Calculations on Al2Se2Te (space group I41md) with B3LYP yield a computed maximum bandgap in the neighbourhood of the Fermi energy of 3.735 eV and a computed E_LUMO − E_HOMO of 3.735 eV.
Calculations on a (100)-oriented film of Zr2ZnIn intermetallic (film thickness ca. 11 Å, Miller indices {110} in the underlying tetragonal lattice, Sn substitution at the outermost In positions) with HSE03 yield a computed band-gap energy of 0.0 eV.
With EAM (force field), we obtain for Co4Ni2Pt3Cu intermetallic (space group Cm) a vt (polycrystal) of 1.971 km s⁻¹ and a Debye temperature from elastic constants of 289.9 K.
Calculations on Pb replacing Al in AlAs5BGa3 (space group Imm2) (1 in every 5 substituted) with PET-OMat-S (machine-learned potential) yield a substitution energy E_sub of 1.9 eV.
Calculations on the (110) surface of quaternary Heusler MnRhCoSn (space group F-43m) (6.4 Å film) with PBEsol yield a vacuum work function of 4.6 eV.
Calculations on Li8SO3 (space group Pm-3m) with PBEsol (remark: doubtful: the cell and its end members may not have kept one structure) yield an enthalpy of mixing ΔH_mix from the Fm-3m end members Li2S and Li2O of 110.6 meV per atom.
With HSE12, we obtain for a (001) slab of MgLa3Al intermetallic (space group Cmcm) (film 10.9 angstroms in thickness) a computed band-gap energy of 0.0 eV.
Calculations on a neutral Pt vacancy (site 3 of 3) in Ca2MgPt4Al3 intermetallic (space group P-4m2) (40-atom supercell, referenced to the pure elements) with PET-OMAD-S (machine-learned potential) yield an E_f of 2.5 eV.